At the HSE06 level, Ru₇Ba₂O₁₈ (P1̄, No. 2) shows a calculated least direct gap of 1.19 eV.
According to HSE06, Ti₄ZrScZn₁₂O₇N₁₁ (Pm, No. 6) has a calculated least direct gap of 1.98 eV, a density of 5.30 g/cm³ and an energy above competing phases of 44 meV/atom.
According to HSE06, β-Mo₂ZrO₈ has a calculated least direct gap of 4.13 eV and a calculated band gap with spin-orbit coupling of 4.06 eV.
At the HSE06 level, AgBa₄LiNa₂Te₄F₄ (P4̄m2, No. 115) shows a calculated least direct gap of 3.04 eV and a calculated band gap with spin-orbit coupling of 2.80 eV.
At the PBEsol level, RuTiTe (F4̄3m, No. 216) shows a calculated least direct gap of 1.34 eV.
At the HSE06 level, Al₄CaSr₆O₁₂Te (P4/mmm, No. 123) shows a calculated least direct gap of 1.89 eV.
According to HSE06, ZnCdPb₂Br₈ (I4̄, No. 82) has a calculated least direct gap of 4.24 eV.
According to HSE06, MgLu₄Cs₂Te₈ (Pmma, No. 51) has a calculated least direct gap of 1.68 eV and a calculated band gap with spin-orbit coupling of 1.37 eV.
According to r²SCAN+rVV10, Sn₂Se₃ (Pnma, No. 62) has a calculated least direct gap of 0.58 eV.
At the HSE06 level, Ga₂BaTe₄ (I422, No. 97) shows a calculated least direct gap of 1.54 eV.
According to HSE06, Al₂Mg₃N₄ (C2/c, No. 15) has a calculated least direct gap of 4.13 eV, a density of 3.14 g/cm³ and an energy above competing phases of 96 meV/atom. Measurements on Al2Mg3N4 (hexagonal) find a density of 3.05 g/cm³.
According to HSE06+D3, Cd₇Zn₂OHSe₂S₆Cl (P2₁/m, No. 11) has a calculated least direct gap of 2.24 eV, a calculated band gap with spin-orbit coupling of 2.18 eV, a density of 4.89 g/cm³ and an energy above competing phases of 34 meV/atom.